{"formula": "SiO2 (amorphous, OH surface density 4.1/nm²)", "case": "etch step (*O)Si(OH)3 + H2O(g) + H2O(g) → *OH + H2O(g) + Si(OH)4(g) (H2O breaking the last Si-O back bond, with a second H2O as the proton's relay; once the site has reacted with 2 H2O), at the Si that starts bonded to O at 1.61, O at 1.61, O at 1.63 and O at 1.65 Å, whose 1.63 Å bond breaks, 1.45 nm² cell", "xc": "r2SCAN+rVV10", "remark": "not checked against measurements; one patch of a glass that a learned potential made; one site of one small amorphous model; the surface is metastable, as it has a lower form", "pre-reaction coadsorption energy of the two molecules (negative values indicate binding) [eV]": -1.49, "ΔE (separated reactants → separated products) [eV]": 0.67, "reaction energy from separated reactants to adsorbed products [eV]": -0.96, "desorption energy E_des of both gas-phase products [eV]": 1.63}